Crystal	Space group	Functional	Result	expt.
In4O5(NO3)2	C2	r2SCAN+rVV10	volumetric mass density 5.07 g/cm^3; crystal binding energy relative to isolated atoms 4.17 eV per atom	-
cubic Bi₄Au₃Lu₃	I4̄3d	DFT-r2SCAN	volumetric mass density 12.93 g/cm^3; formation energy ΔEcp relative to the most competing phases 87 meV/atom; crystal binding energy relative to isolated atoms 3.84 eV per atom	-
hexagonal In₃PtRhRuZr₃	P6̄	DFT (LDA)	volumetric mass density 10.39 g/cm^3; formation energy ΔEcp relative to the most competing phases 7 meV/atom; D(EF) 0.64 per eV per atom	-
O1-NiO₂	-	r2SCAN+rVV10	volumetric mass density 5.22 g/cm^3; crystal binding energy relative to isolated atoms 4.46 eV per atom	-
orthorhombic InY₃C₂	Pmmn	DFT-r2SCAN	volumetric mass density 5.29 g/cm^3; formation energy ΔEcp relative to the most competing phases 160 meV/atom; crystal binding energy relative to isolated atoms 5.44 eV per atom; D(EF) 0.35 per eV per atom	-
C15 Mg₂La	-	DFT-r2SCAN	volumetric mass density 3.67 g/cm^3; formation energy ΔEcp relative to the most competing phases -7 meV/atom; crystal binding energy relative to isolated atoms 2.60 eV per atom; D(EF) 0.74 per eV per atom	density = 3.677 g/cm³
Ni2TiTe2	P-3m1	DFT-PBEsol	volumetric mass density 7.01 g/cm^3; formation energy ΔEcp relative to the most competing phases 52 meV/atom; D(EF) 0.47 per eV per atom	-
TiNbTe4	P2/c	r2SCAN+rVV10	volumetric mass density 6.54 g/cm^3; formation energy ΔEcp relative to the most competing phases 25 meV/atom; crystal binding energy relative to isolated atoms 4.25 eV per atom; D(EF) 0.43 per eV per atom	-
cubic Tm₈SiP₆	Fm3̄m	DFT-r2SCAN	volumetric mass density 7.49 g/cm^3; formation energy ΔEcp relative to the most competing phases 88 meV/atom; D(EF) 0.27 per eV per atom	-
orthorhombic NbTaCa₂O₄F₂	Pbcm	DFT-r2SCAN	volumetric mass density 5.98 g/cm^3; formation energy ΔEcp relative to the most competing phases 16 meV/atom; crystal binding energy relative to isolated atoms 6.48 eV per atom	-
trigonal Bi₆HfTe₂	P3̄m1	r2SCAN+D4	volumetric mass density 8.79 g/cm^3; formation energy ΔEcp relative to the most competing phases 52 meV/atom; D(EF) 0.233 per eV per atom	-
orthorhombic HfSc₃N₄	Cmmm	DFT-r2SCAN	volumetric mass density 6.71 g/cm^3; formation energy ΔEcp relative to the most competing phases -4 meV/atom; D(EF) 0.15 per eV per atom	-
RbK4Ba	P-3m1	DFT-r2SCAN	volumetric mass density 1.35 g/cm^3; formation energy ΔEcp relative to the most competing phases 30 meV/atom; crystal binding energy relative to isolated atoms 1.00 eV per atom; D(EF) 0.72 per eV per atom	-
ZnBe4Se5	R3m	DFT-r2SCAN	volumetric mass density 4.51 g/cm^3; formation energy ΔEcp relative to the most competing phases 28 meV/atom; crystal binding energy relative to isolated atoms 3.82 eV per atom	-
stannite ZnCu₂SiTe₄	-	r2SCAN+rVV10	volumetric mass density 5.80 g/cm^3; formation energy ΔEcp relative to the most competing phases 11 meV/atom; crystal binding energy relative to isolated atoms 3.30 eV per atom	density = 5.77 g/cm³ (stannite, 300 K, X-ray)
tetragonal In₂AsP	I4̄2d	r2SCAN+rVV10	volumetric mass density 5.21 g/cm^3; formation energy ΔEcp relative to the most competing phases 2 meV/atom; crystal binding energy relative to isolated atoms 3.33 eV per atom	-
triclinic InBO₂	P1	DFT-r2SCAN	volumetric mass density 4.14 g/cm^3; crystal binding energy relative to isolated atoms 5.46 eV per atom	-
orthorhombic Ag₅Te₄	Pmm2	DFT-r2SCAN	volumetric mass density 7.32 g/cm^3; formation energy ΔEcp relative to the most competing phases 69 meV/atom; crystal binding energy relative to isolated atoms 2.62 eV per atom; D(EF) 0.54 per eV per atom	-
Ba3Y4O9	R32	DFT-r2SCAN	volumetric mass density 5.55 g/cm^3; formation energy ΔEcp relative to the most competing phases 24 meV/atom; crystal binding energy relative to isolated atoms 6.47 eV per atom	-
triclinic Be₂B₃C₂N₇	P1	rev-vdW-DF2	volumetric mass density 2.28 g/cm^3; formation energy ΔEcp relative to the most competing phases 1 meV/atom	-
trigonal V₂Ga₄O₉	P3̄c1	r2SCAN+U	volumetric mass density 5.89 g/cm^3; formation energy ΔEcp relative to the most competing phases 41 meV/atom	-
triclinic Au₆Ni₃O₁₄	P1	r2SCAN+U	volumetric mass density 7.16 g/cm^3; formation energy ΔEcp relative to the most competing phases 129 meV/atom	-
hexagonal Co₆MnAs₄	P6̄m2	DFT-r2SCAN	volumetric mass density 8.46 g/cm^3; formation energy ΔEcp relative to the most competing phases 78 meV/atom; crystal binding energy relative to isolated atoms 4.04 eV per atom; D(EF) 0.42 per eV per atom	-
tetragonal Au₂BeSiTe₄	I4̄	DFT-r2SCAN	volumetric mass density 7.12 g/cm^3; formation energy ΔEcp relative to the most competing phases 76 meV/atom; crystal binding energy relative to isolated atoms 3.17 eV per atom	-